With r2SCAN+D3(BJ), we obtain for wurtzite CuI a shear modulus (Hill average) of 15.45 GPa, a Young's modulus (Hill average) of 41.82 GPa, an elastic constant C11 of 68.27 GPa, an elastic constant C12 of 41.39 GPa and an elastic constant C13 of 29.27 GPa.

With PET-OMAD-S+D3(BJ) (machine-learned potential), we obtain for In3P2Sb (space group P3m1) a shear modulus (Hill average) of 24.82 GPa, a Young's modulus (Hill average) of 65.39 GPa, an elastic constant C11 of 94.88 GPa, an elastic constant C12 of 43.81 GPa, an elastic constant C13 of 36.72 GPa and an elastic constant C33 of 112.2 GPa.